Simulation summary

PBEsol predicts that Si: silicon with 3 Au added and 1 Si removed, in charge state −1, structure c1772f has an E − E_start of 0.59 eV.
PBEsol gives SiO2: α-quartz with 1 C and 2 H added, in charge state +2, structure f83f24 an E − E_start of -4.20 eV.
PBEsol gives HfO2: polar orthorhombic HfO2 with 1 N, 1 Zr and 3 H added, and 1 Hf and 1 O removed, in charge state +2, structure 960dcd an E − E_start of 0.27 eV.
PBEsol predicts that MgO: MgO with 2 B and 1 C added, and 1 Mg removed, in charge state −2, structure 57a2b2 has an E − E_start of -3.84 eV.
r2SCAN gives TiN: the TiN(001) surface with 1 N and 4 O added, structure 45e0b8 an E − E_start of 0.30 eV.
r2SCAN predicts that Al2O3: α-Al2O3 with 1 Al and 1 H added, in charge state +2, structure 64d459 has an E − E_start of -6.65 eV.
r2SCAN predicts that SiC: 4H-SiC with 2 O and 1 H added, structure f9aa19 has an E − E_start of -4.54 eV.
PBEsol gives ZrO2: monoclinic ZrO2 with 1 C and 1 Y added, and 1 Zr removed, in charge state −1, structure b309ad an E − E_start of -0.20 eV.
r2SCAN gives MoS2: monolayer MoS2 with 1 Mo, 1 N and 2 O added, and 2 S removed, structure 503f42 an E − E_start of -0.97 eV.
PBEsol predicts that GaN: GaN with 3 Be and 2 H added, and 3 Ga removed, in charge state −1, structure 491b73 has an E − E_start of -1.46 eV.
r2SCAN predicts that MoSe2: monolayer MoSe2 with 3 O and 1 H added, and 1 Se removed, structure 40e873 has an E − E_start of -4.83 eV.
PBEsol gives InAs: InAs with 4 As added, in charge state +1, structure 82d69b an E − E_start of 1.29 eV.